When a neutral Se vacancy (site 3 of 5) in MgZn5SSe5 [Cm] (36-atom cell) is calculated with r2SCAN meta-GGA, the average displacement of first-nearest-neighbor atoms away from the defect site is -0.268 Å and the maximum displacement of a host atom from its unrelaxed position is 0.672 Å.